[HSE] BeGeN₂ (Pna2₁): heat of formation = -0.7 eV atom⁻¹
[r²SCAN] Cr₃Ni₁₂Zn (P4/mmm): heat of formation = 0.0 eV atom⁻¹
[r2SCAN0] Bi11SbF36 (C2): heat of formation = -2.6 eV atom⁻¹
[r2SCAN+U] Bi₇Cu₁₆TaO₃₂ (C2): heat of formation = -1.1 eV atom⁻¹